Formula, Space group, Method, Remark, ΔE relative to P63/mmc [meV atom⁻¹]
SrO, P4/nmm, PBE+D4, -, 200.6
CuSe, P63mc, r2SCAN+rVV10, doubtful: it includes the strain energy of another functional's geometry, 12.31
c-BN, -, PET-MAD-S 1.6 (machine-learned potential), doubtful: it includes the strain energy of another functional's geometry, 40.58
C, Fd-3m, r2SCAN+rVV10, -, 67.71
γ-InSe, R3m, r2SCAN+D3(BJ), doubtful: it includes the strain energy of another functional's geometry, 0.02
HfN, P63mc, RPBE, doubtful: it includes the strain energy of another functional's geometry, 381.2
rock-salt ZrN, -, PW91, doubtful: it includes the strain energy of another functional's geometry, -51.44